According to r2SCAN, the BeCu₂SiTe₄(100) surface (space group I4̄, No. 82) has a surface energy σ of 0.64 J/m².